Formula & Symmetry & Case & Functional & Result \\
\hline
(110) Fe3Co2 surface & P4/mmm & 7.9 Å film & r²SCAN & density of states within about 0.2 eV of the Fermi energy 0.514 states/eV per atom; spin polarisation of the electronic states near the Fermi level -50.85 %; largest atomic spin magnetic moment 3.144 μ_B \\
MnAl2Ge & Cmcm & (001) surface, 3.9 Å film & LDA & density of states within about 0.2 eV of the Fermi energy 0.469 states/eV per atom; spin polarisation of the electronic states near the Fermi level -52.09 %; largest atomic spin magnetic moment 0.802 μ_B \\
Sc6RuP2 & P-62m & - & PBEsol & density of states within about 0.2 eV of the Fermi energy 1.150 states/eV per atom; Voigt–Reuss–Hill shear modulus 44.23 GPa; polycrystalline Young's modulus (Hill) 115.1 GPa; C11 148.0 GPa; C12 87.81 GPa; C13 67.01 GPa \\
Sr4ZnIn & - & (110) film, about 8 Å thick & r²SCAN & density of states within about 0.2 eV of the Fermi energy 0.851 states/eV per atom \\
(010) SrPtZn surface & Pnma & 6.7 Å film & AM05 & density of states within about 0.2 eV of the Fermi energy 0.344 states/eV per atom \\
cherepanovite (rhodium monoarsenide) & - & - & r²SCAN+rVV10 & density of states within about 0.2 eV of the Fermi energy 0.440 states/eV per atom \\
(001) ordered RhAs0.5Sb0.5 surface & P21/c & 14.4 Å film & EV93 & density of states within about 0.2 eV of the Fermi energy 0.647 states/eV per atom \\
(100) Ta2Al3 surface & Fdd2 & 9.1 Å film & LDA & density of states within about 0.2 eV of the Fermi energy 0.420 states/eV per atom \\